First-principles data

The solute Co on the (111) surface of Cu (Fm-3m) (unreconstructed, with the B step (close-packed, with a triangular microfacet), on the vicinal (332) surface with terraces 11.7 Å wide, one Co per 7.6 Å of step, with Co in place of a step-edge Cu atom) was studied in PBEsol, where its Δz above the unrelaxed step-edge atoms equals -0.19 angstrom, its Δx from the unrelaxed step edge (+x towards the lower terrace) equals -0.14 angstrom and its shortest cobalt-copper distance equals 2.35 angstrom. Within PBEsol, adsorbed atomic I on the (0001) surface of Ru (P63/mmc) (unreconstructed, with the B step (close-packed, with a triangular microfacet), on the vicinal (01-19) surface with terraces 10.5 Å wide on average, between A and B steps in turn, one I per 8.1 Å of step, with I at the step, in an hcp hollow, bonded to 1 Ru of the step's edge and 2 Ru of the terrace) is found to have a Δz above the unrelaxed step-edge atoms of 2.11 angstrom, a Δx from the unrelaxed step edge (+x towards the lower terrace) of -1.47 angstrom and a shortest iodine-ruthenium distance of 2.67 angstrom.